* initially bare α-quartz SiO2(0001), closed by siloxane bridges, after replacing 2.8 O per nm² by 2 Cl each, 1.44 nm² cell: HSE06//r²SCAN+rVV10 (remark: a rebuilt layer, which a real surface needn't reach) Ev of the slab's upper half relative to E_vac -8.93 eV, conduction band edge of the slab's upper half on the absolute (vacuum) scale -1.49 eV
* wurtzite AlN with Sc on 16.7% of the cation sites, (0001) film at -3% biaxial strain, one quasi-random Al40Sc8N48 cell, single domain: r²SCAN+rVV10 (remark: not checked against measurements) elastic stiffness constant C11 394 GPa, elastic stiffness constant C12 180 GPa, elastic stiffness constant C13 132 GPa, elastic stiffness constant C33 372 GPa, elastic stiffness constant C44 91 GPa
* amorphous InGaZnO4 of low density (4.75 g/cm³), O atom (bonded to 2 Ga and 1 Zn; 3.38 Å from the defect) at an O vacancy holding two H (charge +2; as one H on metal and a hydroxyl; the missing O was bonded to 2 In and 1 Zn; nearest metals In at 2.0 Å, Zn at 2.5 Å, Zn at 2.8 Å, Zn at 3.7 Å and Ga at 4.0 Å): LAK on r²SCAN geometries (remark: such values missed their lab check; a learned potential made the glass; includes a lasting rearrangement of the glass) C_Q(¹⁷O) 3.94 MHz
* TiSi2O6 in non-crystalline form, reaction Ti-O + H2O → Ti-OH + H-O of one molecule with one Ti-O bond, at one 1.8 Å bond picked as typical, with the attacked Ti bonded to 5 O, and the leaving O to 1 Si and 1 Ti at an angle of 123° to the bond: transition-state theory on r²SCAN+rVV10 (remark: not checked against measurements; a learned potential made the glass; other bonds change too; may be several orders of magnitude too high; the search is unsure in glasses with a metal; rough, as the saddle's unstable mode wasn't resolved; the attacked bond doesn't fully break; a higher saddle may lie on the way; no tunnelling or back reaction) log10 of the reaction rate per bond in s⁻¹ at 25 °C, in equilibrium with the gas at 1 bar -5.8
* gaseous V(vinyl)4: PBE0-D3(BJ) V-C bond distance, center to ligand 1.997 Å, intrinsic atomic orbital charge on the central V 1.27 e, q(V) of the central atom from Bader analysis 1.76 e
* single Al adatom at an A-type step on Al(111) with 50% Si in the edge row, at every other site: transition-state theory on PBEsol with r²SCAN+rVV10's prefactor (remark: the same calculation in r2SCAN+rVV10 missed its lab check on barriers; the adatom is metastable, as it's lower once it enters or rearranges the surface; the added element's arrangement is assumed) hop-over (roll-over) step-descent rate per path at 25 °C 7.1e+06 s⁻¹, hop-over (roll-over) step-descent rate per path at 100 °C 1.2e+08 s⁻¹, hop-over (roll-over) step-descent rate per path at 250 °C 2.8e+09 s⁻¹, hop-over (roll-over) step-descent rate per path at 400 °C 1.6e+10 s⁻¹
* Co(CO)2(NO) adsorbed on Si-terminated CoSi2(111) precovered with 16.1 Si per nm², 1.12 nm² cell: r²SCAN+rVV10//rev-vdW-DF2 (remark: the same calculation in rev-vdW-DF2 missed its lab check on clean surfaces) E_f [Co(s)/CH4(g)/H2O(g)/NH3(g)/H2(g) references] 6.82 eV
* Ta((CH3)3CN)(HN(CH3)2)(N(CH3)2)(NH2) adsorbed on N-terminated ε-TaN(10-11): r²SCAN+rVV10//rev-vdW-DF2 (remark: the same calculation in rev-vdW-DF2 missed its lab check) formation energy relative to Ta(s), CH4(g), NH3(g) and H2(g) 1.36 eV